First-principles data

| Compound | Space group | Theory | Result |
|---|---|---|---|
| monoclinic SrCa6La | C2/m | r²SCAN | states at the Fermi level 0.90 per eV per atom |
| monoclinic Sr6Sc2Al4O15 | C2 | r²SCAN | electron density of states mass 0.54 m_e; effective density of conduction states at 300 K 1e+19 per cm³; distance to the next conduction band 0.51 eV; hole mass 7.2 m_e; hole density of states mass 11 m_e; effective density of valence states at 300 K 8.7e+20 per cm³ |
| monoclinic NaGaP | C2/m | r²SCAN shifted to the HSE06 gap | theoretical onset above band gap 0.37 eV; onset of direct absorption at 10 per μm 2.40 eV; direct absorption at 589 nm 6.6 per μm; efficiency of an ideal solar cell 0.5 μm thick by direct absorption 21.5 % |
| tetragonal Pd5AgSb | P4/mmm | r²SCAN | unscreened plasma energy of free electrons 5.62 eV; least unscreened plasma energy over polarisations 5.32 eV; plasmonic quality −ε1/ε2 at 633 nm 0.36; sunlight absorbed by an opaque piece 36 %; daylight through a 10 nm film 27 %; width of hyperbolic range 0.00 eV |
| tetragonal Ca4Au3Bi | I4/mmm | r²SCAN | mean Bader charge (Ca) 1.39 e; mean Bader charge (Au) -1.37 e; mean Bader charge (Bi) -1.46 e |
| orthorhombic Rb3Cd2Cl4F3 | Imm2 | r²SCAN+rVV10 | electron density of states mass 0.47 m_e; effective density of conduction states at 300 K 8.1e+18 per cm³; distance to the next conduction band 1.06 eV; hole mass 1.7 m_e; hole density of states mass 4.0 m_e; effective density of valence states at 300 K 2e+20 per cm³ |
| orthorhombic Hf2RhIr | Pmmn | r²SCAN | unscreened plasma energy of free electrons 4.75 eV; least unscreened plasma energy over polarisations 3.98 eV; lowest plasmon 13.65 eV; plasmonic quality −ε1/ε2 at 633 nm 0.12; sunlight absorbed by an opaque piece 42 %; daylight through a 10 nm film 32 % |
| CrAmO6 | C2 | r²SCAN+rVV10 | mean Bader charge (Cr) 2.19 e; mean Bader charge (Am) 2.61 e; mean Bader charge (O) -0.80 e |
| rhombohedral CaIn2HfO6 | R3 | r²SCAN shifted to the HSE06 gap | onset of direct absorption at 1 per μm 4.31 eV; theoretical onset above band gap 0.13 eV; onset of direct absorption at 10 per μm 5.02 eV; direct absorption at 589 nm 0.00 per μm; efficiency of an ideal solar cell 0.5 μm thick by direct absorption 0.0 % |
| alpha-boron trioxide | P3_121 | r²SCAN | nearest neighbours (B–O) 1.36 Å |
| trigonal CaPdTeO6 | P-31c | r²SCAN shifted to the HSE06 gap | refractive index at long wavelengths 2.14; electronic permittivity 4.56; refractive index at 589 nm 2.23; birefringence at long wavelengths 0.226; birefringence at 589 nm 0.272; Abbe number 16 |
| Rb2Cu3CrF12 | C2/m | r²SCAN+U | other spins edge below the valence band top 0.17 eV; other spins edge above the conduction band bottom 1.55 eV |